Within GGA-PBE, CuLi2NiO4 [P2/m] (remark: doubtful: it includes the strain energy of another functional's geometry) is found to have an energy relative to the I-4m2 phase of -18.41 meV per atom.
GeSb2Se4 [R-3m] was studied in rev-vdW-DF2, where its energy relative to the I-4m2 phase equals 105.6 meV per atom.
Within PET-OMat-S (machine-learned potential), O4VW [I-4m2] (initial space group Imm2) is found to have an energy relative to the I-4m2 phase of 0.00 meV per atom.
zinc blende Si0.5Ge0.5 was studied in PET-MAD-S 1.6 (machine-learned potential), where its energy relative to the I-4m2 phase equals -430.1 meV per atom.